| compound | symmetry | case | method | remark | ⁶⁹Ga quadrupole coupling constant [MHz] | EFG asymmetry parameter η | net unpaired spin inside the atomic Voronoi polyhedron [electrons] | s-projected spin magnetization within the atom's PAW sphere [electrons] | site-projected net spin of p character (PAW sphere) [electrons] | N$_d$↑ − N$_d$↓ in the atom's PAW sphere [electrons] |
|---|---|---|---|---|---|---|---|---|---|---|
| wurtzite GaN | P6$_3$mc, #186 | (Mg$_\text{Ga}$ + Va$_\text{N}$) complex, charge +1, spin 1/2, about Cs symmetry, nucleus: Ga with 4 N at 1.93 to 2.00 Å, 5.29 Å from the atom with the most spin, mean of 2 alike | hybrid DFT (HSE06) | this charge is never the stable one | 16.7 | 0.39 | 0.003 | 0.001 | 0.002 | 0.001 |